When ZnCdSi₂P₄ (space group Pc) is calculated with r2SCAN, the modulus of rigidity is 49 GPa and the Young's modulus E is 124 GPa. When PtRhSb (space group Pnma) is calculated with r2SCAN, the modulus of rigidity is 37 GPa and the Young's modulus E is 104 GPa. We ran r2SCAN+rVV10 on AlCa₃As₃ (space group Pnma) and found that its modulus of rigidity is 34 GPa and its Young's modulus E is 85 GPa. We ran r2SCAN on KTa6Se8 (space group P-3) and found that its modulus of rigidity is 54 GPa and its Young's modulus E is 135 GPa. We ran r2SCAN on Mn4SiB4 (space group Immm) and found that its modulus of rigidity is 165 GPa and its Young's modulus E is 395 GPa. When SrGe (space group P2₁2₁2₁) is calculated with PBEsol, the modulus of rigidity is 23 GPa and the Young's modulus E is 57 GPa. When Ta₃Zr₂La₂NaS₁₀ (space group Cm) is calculated with r2SCAN, the modulus of rigidity is 43 GPa and the Young's modulus E is 112 GPa. We ran r2SCAN on Hg₆Ni₉Mn₄ (space group P4/m) and found that its modulus of rigidity is 41 GPa and its Young's modulus E is 112 GPa. We ran r2SCAN+rVV10 on Ca2IrAs (space group Amm2) and found that its modulus of rigidity is 22 GPa and its Young's modulus E is 58 GPa. When MgPd (space group Pnma) is calculated with LDA, the modulus of rigidity is 31 GPa and the Young's modulus E is 84 GPa. We ran r2SCAN on W₂CuErO₈ (space group P2/c) and found that its modulus of rigidity is 39 GPa and its Young's modulus E is 105 GPa. We ran r2SCAN on FeTiSi₂ (space group Pbam) and found that its modulus of rigidity is 118 GPa and its Young's modulus E is 286 GPa. When SrCd2Sb2 (space group P-3m1) is calculated with r2SCAN+rVV10, the modulus of rigidity is 21 GPa and the Young's modulus E is 55 GPa. We ran r2SCAN on Sn₂TlCd₂Ni₆ (space group P-3m1) and found that its modulus of rigidity is 33 GPa and its Young's modulus E is 87 GPa. We ran r2SCAN on AgPdMg₂ (space group Fm-3m) and found that its modulus of rigidity is 33 GPa and its Young's modulus E is 88 GPa. We ran r2SCAN on Cu₂PoO₄ (space group I4₁/a) and found that its modulus of rigidity is 63 GPa and its Young's modulus E is 169 GPa. We ran r2SCAN+rVV10 on CsCa2PdSbO6 (space group C2/c) and found that its modulus of rigidity is 33 GPa and its Young's modulus E is 88 GPa. We ran r2SCAN on YZrAs (space group P4/nmm) and found that its modulus of rigidity is 56 GPa and its Young's modulus E is 140 GPa. We ran r2SCAN+rVV10 on Ga₂BeO₄ (space group Pnma) and found that its modulus of rigidity is 117 GPa and its Young's modulus E is 298 GPa. When Y3InSe6 (space group Pnnm) is calculated with r2SCAN, the modulus of rigidity is 34 GPa and the Young's modulus E is 88 GPa. When CdZnSeS (space group P3m1) is calculated with r2SCAN, the modulus of rigidity is 22 GPa and the Young's modulus E is 58 GPa. When Bi6As10O23 (space group P1) is calculated with r2SCAN+rVV10, the modulus of rigidity is 20 GPa and the Young's modulus E is 48 GPa. When Ti₅N₄ (space group I4/m) is calculated with PBEsol, the modulus of rigidity is 148 GPa and the Young's modulus E is 370 GPa. In experiments on TiN0.8 (alloy, Fm-3m), the Young's modulus is 408 GPa (film, 298 K, approximate composition, 5 um magnetron-sputtered coating on steel, nanoindentation). When Al₇Ga₃Co₂Zr₂ (space group Pma2) is calculated with r2SCAN, the modulus of rigidity is 82 GPa and the Young's modulus E is 202 GPa.